[ωB97M-V//ωB97X-D3(BJ)] gas-phase dissociation Ge(OEt)⁺ → Ge + OEt⁺ (rearranged) (remark: not checked against measurements; an atom's spin-orbit lowering may be too small): ΔE_diss(0 K) = 3.57 eV
[ωB97M-V//ωB97X-D3(BJ)] the gas-phase dissociation GeCp2⁺ (in loosely held pieces) → GeCp⁺ + Cp (remark: not checked against measurements): ΔE_diss(0 K) = 0.52 eV
[ωB97M-V//ωB97X-D3(BJ)] I loss from SnClI3⁺ to give SnClI2⁺ in the gas phase (remark: not checked against measurements): ΔE_diss(0 K) = 0.82 eV
[ωB97M-V//ωB97X-D3(BJ)] the gas-phase dissociation BHBr2⁺ → BHBr + Br⁺ (remark: not checked against measurements): ΔE_diss(0 K) = 5.60 eV
[ωB97M-V//ωB97X-D3(BJ)] gas-phase dissociation SiCpF2⁺ (rearranged) → SiCpF + F⁺ (remark: not checked against measurements): ΔE_diss(0 K) = 15.02 eV
[ωB97M-V//ωB97X-D3(BJ)] gas-phase dissociation nPrCHO⁺ → nPr⁺ (rearranged) + HCO, parent molecule: butanal (remark: not checked against measurements): ΔE_diss(0 K) = 0.92 eV
[ωB97M-V//ωB97X-D3(BJ)] Co(CO)(PF3) + NO⁺ product channel in the gas-phase dissociation of Co(CO)(NO)(PF3)⁺ (remark: not checked against measurements; the double hybrid and the other functionals disagree; spin-contaminated): ΔE_diss(0 K) = 3.72 eV
[ωB97M-V//ωB97X-D3(BJ)] the gas-phase dissociation AlH2Cl⁻ → AlH2⁻ + Cl (remark: not checked against measurements): ΔE_diss(0 K) = 4.59 eV
[ωB97M-V//ωB97X-D3(BJ)] gas-phase bond cleavage in PClBr2⁻ yielding PClBr + Br⁻ (remark: not checked against measurements): ΔE_diss(0 K) = 0.90 eV
[ωB97M-V//ωB97X-D3(BJ)] formation of F⁺ and GaH2 by cleavage of the rearranged molecular ion GaH2F⁺ in the gas phase (remark: not checked against measurements): ΔE_diss(0 K) = 13.78 eV
[ωB97M-V//ωB97X-D3(BJ)] Cl loss from SnCl(NH2)2⁺ to give Sn(NH2)2⁺ in the gas phase (remark: not checked against measurements): ΔE_diss(0 K) = 3.29 eV
[ωB97M-V//ωB97X-D3(BJ)] gas-phase dissociation Se(NHMe)2⁺ → Se(NHMe)⁺ + NHMe (remark: not checked against measurements): ΔE_diss(0 K) = 2.56 eV